Computed values

compound & case & theory & remark & result \\
\hline
amorphous In-Ga-O with In:Ga = 1:2 & In atom (bonded to 5 O; to 6 O without the defect; 2.49 Å from the defect) at an O vacancy (charge +2; the missing O was bonded to 2 In and 1 Ga; nearest metals Ga at 2.0 Å, In at 2.1 Å, In at 2.5 Å, In at 3.0 Å and In at 3.2 Å) & r2SCAN & such values missed their lab check, which had only other elements; a learned potential made the glass & quadrupole coupling constant C_Q of ¹¹⁵In 348 MHz; quadrupole asymmetry parameter η 0.47 \\
amorphous oxide with a metal composition of In:Ga:Zn = 3:2:1 & In atom (bonded to 5 O; 3.79 Å from the defect) at interstitial H (charge -1; as H on metal; nearest metals In at 1.9 Å, In at 1.9 Å, Zn at 2.3 Å, In at 2.7 Å and Ga at 3.3 Å) & LAK on r²SCAN geometries & such values missed their lab check, which had only other elements; a learned potential made the glass; usually not the lowest form at this charge & quadrupole coupling constant C_Q of ¹¹⁵In -246 MHz \\
amorphous oxide with a metal composition of In:Ga:Zn = 10:1:1 & In atom (bonded to 5 O at 2.03 to 2.26 Å), pristine, quenched model 5 & HSE06 on r²SCAN geometries & such values missed their lab check, which had only other elements; a learned potential made the glass & quadrupole coupling constant C_Q of ¹¹⁵In 253 MHz \\
amorphous oxide with a metal composition of In:Ga:Zn = 2:1:2 & In atom (bonded to 5 O; 3.41 Å from the defect) at an O vacancy (charge 0; the missing O was bonded to 2 Ga and 1 Zn; nearest metals Ga at 1.3 Å, Zn at 1.9 Å, Ga at 2.7 Å, Zn at 2.8 Å and In at 3.4 Å) & HSE06 on r²SCAN geometries & such values missed their lab check, which had only other elements; a learned potential made the glass; includes a lasting rearrangement of the glass & quadrupole coupling constant C_Q of ¹¹⁵In 133 MHz \\
amorphous oxide with a metal composition of In:Ga:Zn = 2:1:1 & In atom (bonded to 6 O; 3.29 Å from the defect) at an O vacancy (charge +2; the missing O was bonded to 3 In and 1 Ga; nearest metals In at 2.2 Å, In at 2.3 Å, Ga at 2.4 Å, In at 2.5 Å and In at 3.3 Å) & r2SCAN & such values missed their lab check, which had only other elements; a learned potential made the glass; the sign means little, as η is near 1 & quadrupole coupling constant C_Q of ¹¹⁵In 171 MHz; quadrupole asymmetry parameter η 0.90 \\
amorphous In2O3 & In atom (bonded to 5 O; 3.53 Å from the defect) at an O vacancy holding two H (charge +2; as one H on metal and a hydroxyl; the missing O was bonded to 4 In; nearest metals In at 2.1 Å, In at 2.1 Å, In at 2.4 Å, In at 2.6 Å and In at 3.5 Å) & LAK on r²SCAN geometries & such values missed their lab check, which had only other elements; a learned potential made the glass & quadrupole coupling constant C_Q of ¹¹⁵In 239 MHz \\
amorphous In-Ga-Zn oxide (In:Ga:Zn = 3:1:2) & In atom (with a share of the trapped electrons; neighbours O at 2.15, 2.17, 2.23 and 2.23 Å; nearest metal In at 2.78 Å; 4.21 Å from the defect) at interstitial H (charge -1; as a hydroxyl; nearest metals Ga at 2.3 Å, Zn at 2.5 Å, In at 2.6 Å, In at 2.8 Å and Zn at 2.8 Å) & LAK on r²SCAN geometries & such values missed their lab check, which had only other elements; a learned potential made the glass; it may ionize in a larger cell; metals trap two of the electrons, and in HSE06 such forms are almost never as stable as charge +1 & quadrupole coupling constant C_Q of ¹¹⁵In -244 MHz; quadrupole asymmetry parameter η 0.57 \\
amorphous In-Zn-O with In:Zn = 1:1 & In atom (bonded to 5 O at 2.07 to 2.20 Å), pristine, quenched model 5 & r2SCAN & such values missed their lab check, which had only other elements; a learned potential made the glass & quadrupole coupling constant C_Q of ¹¹⁵In -81 MHz; quadrupole asymmetry parameter η 0.10 \\
amorphous In-Zn-O with In:Zn = 2:1 & In atom (neighbours O at 2.03, 2.12, 2.18, 2.24 and 2.26 Å; nearest metal In at 3.08 Å; 3.99 Å from the defect) at an O vacancy (charge +2; the missing O was bonded to 3 In and 1 Zn; nearest metals Zn at 2.1 Å, In at 2.4 Å, In at 2.5 Å, In at 3.0 Å and Zn at 3.7 Å) & LAK on r²SCAN geometries & such values missed their lab check, which had only other elements; a learned potential made the glass; includes a lasting rearrangement of the glass & quadrupole coupling constant C_Q of ¹¹⁵In 346 MHz; quadrupole asymmetry parameter η 0.44 \\
amorphous oxide with a metal composition of In:Ga:Zn = 2:3:1 & In atom (bonded to 6 O at 2.10 to 2.59 Å), pristine, quenched model 3 & HSE06 on r²SCAN geometries & such values missed their lab check, which had only other elements; a learned potential made the glass & quadrupole coupling constant C_Q of ¹¹⁵In -207 MHz \\
amorphous In-Ga-O with In:Ga = 3:1 & In atom (bonded to 5 O at 2.02 to 2.24 Å), pristine, quenched model 6 & r2SCAN & such values missed their lab check, which had only other elements; a learned potential made the glass & quadrupole coupling constant C_Q of ¹¹⁵In 307 MHz; quadrupole asymmetry parameter η 0.60 \\
amorphous In-Ga-Zn oxide (In:Ga:Zn = 5:1:6) & In atom (bonded to 5 O; 2.98 Å from the defect) at interstitial H (charge +1; as a hydroxyl; nearest metals Zn at 2.4 Å, Zn at 2.4 Å, In at 2.6 Å, Ga at 2.7 Å and In at 2.9 Å) & LAK on r²SCAN geometries & such values missed their lab check, which had only other elements; a learned potential made the glass & quadrupole coupling constant C_Q of ¹¹⁵In 197 MHz \\